Within r²SCAN, Zr2NiGa3 (space group R-3m) (on the lattice of Zr2AuGa3) is found to have a mean NN distance of 2.785 Å and a ⟨dNN⟩ (Ni site, 6-fold coordination) of 2.640 Å. Within r²SCAN, orthorhombic OSc₄ (space group Cmce) ([001], [010] shear strain component = +1.2%) is found to have a mean NN distance of 2.239 Å, a minimum distance from Sc to its nearest neighbors of 2.232 Å and a longest Sc–neighbour distance in the first coordination sphere of 2.251 Å. Within r²SCAN, cubic CdPtSn (space group F4̄3m) (keeping the MgPtSn lattice) is found to have a mean NN distance of 2.727 Å and a ⟨dNN⟩ (Cd site, 4-fold coordination) of 2.727 Å. Within PBEsol, rhombohedral BaGdS₂ (space group R3̄m) ((0001)-plane biaxial strain: -3.6%, cell clamped out of plane) is found to have a mean NN distance of 2.809 Å, a minimum distance from Gd to its nearest neighbors of 2.735 Å and a longest Gd–neighbour distance in the first coordination sphere of 2.735 Å. Within r²SCAN, tetragonal GePPt₅ (space group P4/mmm) (keeping the Pt₅SnP lattice) is found to have a mean NN distance of 2.550 Å and a ⟨dNN⟩ (Ge site, 12-fold coordination) of 2.858 Å. rhombohedral As₂Ga₅N₂P (space group R3m) ((0001)-plane biaxial strain: -2.4%, cell clamped out of plane) was studied in r²SCAN, where its mean NN distance equals 2.138 Å, its minimum distance from P to its nearest neighbors equals 2.263 Å and its longest P–neighbour distance in the first coordination sphere equals 2.292 Å. WC-type NNb (space group P6̄m2) ([0001], [112̄0] shear strain component = +1.5%) was studied in r²SCAN, where its mean NN distance equals 2.216 Å, its minimum distance from N to its nearest neighbors equals 2.216 Å and its longest N–neighbour distance in the first coordination sphere equals 2.245 Å. Within r²SCAN, orthorhombic MoRu₂Si₃Zr₃ (space group Amm2) (uniaxially strained by -1.5% along [001], zero transverse strain) is found to have a mean NN distance of 2.570 Å, a minimum distance from Si to its nearest neighbors of 2.433 Å and a longest Si–neighbour distance in the first coordination sphere of 2.813 Å. Within r²SCAN, tetragonal Ge₆PbSi (space group I4̄) ((110)-plane biaxial strain: -2.25%, cell clamped out of plane) is found to have a mean NN distance of 2.432 Å, a minimum distance from Ge to its nearest neighbors of 2.388 Å and a longest Ge–neighbour distance in the first coordination sphere of 2.643 Å. Within r2SCAN+rVV10, monoclinic ordered WSe₀.₂₅Te₁.₇₅ (space group Pm) (uniaxially strained by +2.4% along [100], zero transverse strain) is found to have a mean NN distance of 2.686 Å, a minimum distance from Te to its nearest neighbors of 2.722 Å and a longest Te–neighbour distance in the first coordination sphere of 2.764 Å. Within r2SCAN+D3(BJ), trigonal Pt₄S₇Se₃Ta (space group P3m1) ([11̄00], [0001] shear strain component = +2.25%) is found to have a mean NN distance of 2.431 Å, a minimum distance from Se to its nearest neighbors of 2.471 Å and a longest Se–neighbour distance in the first coordination sphere of 2.615 Å. Within r²SCAN, trigonal GaIn₅P₃Sb₃ (space group P3m1) (keeping the In₅GaAs₃Sb₃ lattice) is found to have a mean NN distance of 2.649 Å and a ⟨dNN⟩ (P site, 4-fold coordination) of 2.629 Å. Within rev-vdW-DF2, trigonal CdTe (space group P3̄m1) is found to have a mean NN distance of 2.853 Å, a unit cell dimension a of 4.627 Å and a ⟨dNN⟩ (Cd site, 7-fold coordination) of 3.097 Å. Y3AsS3 (space group Cm) (on the lattice of In3AsS3) was studied in HSE06, where its mean NN distance equals 2.532 Å and its ⟨dNN⟩ (Y site, 4-fold coordination) equals 2.604 Å. Within r²SCAN, tetragonal Ag₂V₃ (space group I4/mmm) (keeping the Ti₃Ag₂ lattice) is found to have a mean NN distance of 2.726 Å and a ⟨dNN⟩ (V site, 8-fold coordination) of 2.682 Å. trigonal ordered CsLaTe₀.₅Se₁.₅ (space group P3m1) ((112̄0)-plane biaxial strain: +3%, cell clamped out of plane) was studied in HSE06, where its mean NN distance equals 3.270 Å, its minimum distance from Te to its nearest neighbors equals 3.246 Å and its longest Te–neighbour distance in the first coordination sphere equals 3.269 Å.